[PBEsol] trigonal CsCu3S2 (space group P-3m1) (remark: without LO-TO splitting): maximum zone-center phonon frequency (no LO-TO splitting) = 437 cm-1
[r²SCAN] tetragonal SrCu2SiS4 (space group I-42m), (001) plane strained biaxially by +3.6%: lattice strain Δd/d0 of the (001) planes = -5.561 %
[r²SCAN] rhombohedral CsBiIn2Br6 (space group R3): volume = 42 Å³/atom
[r²SCAN] monoclinic Ga3BN2As2 (space group Cm): formation energy from the elements = -0.2 eV/atom
[PBEsol] rhombohedral Cu3TaSe3Te (space group R3m): calculated electronic band gap = 1.3 eV
[vdW-DF3-opt1] alpha-nitrogen (N), P = 3 GPa (remark: doubtful: the result may have an error that comes from the set-up or the analysis): lowest Γ-point phonon frequency excluding acoustic modes (imaginary reported as negative) = 34.54 cm-1
[MACE-MPA-0 (machine-learned potential)] Pb4CdS3Se2 (space group R3m): lowest Γ-point phonon frequency excluding acoustic modes (imaginary reported as negative) = 25.75 cm-1
[PBEsol] cubic ordered AlSb0.75As0.25 (space group Pm-3m) (remark: doubtful: the cell and its end members may not have kept one structure): ΔE_mix vs. Fm-3m AlAs and Fm-3m AlSb = 45.84 meV per atom
[rMS-RPBEl] rhombohedral Ga2AlBP4 (space group R3m): formation energy from the elements = -0.3 eV/atom
[HSE06] triclinic MgGaAlSeS2Te (space group P1), (001) plane strained biaxially by -0.8%: calculated Eg^dir = 3.017 eV, strain-induced change in total energy = 0.479 meV per atom, average in-plane normal stress (+ tensile, − compressive) = -0.379 GPa
[r²SCAN] In2AsP (space group P4/mmm): near-Fermi-level density of states (DOS, window half-width ≈ 0.4 eV) = 0.487 states/eV per atom, maximum phonon frequency at Γ (simulation cell) = 222.3 cm-1, ΔE_mix vs. Fm-3m InP and Fm-3m InAs = 11.89 meV per atom
[MACE-MPA-0 (machine-learned potential)] PtRh (space group P-6m2): volume = 15 Å³/atom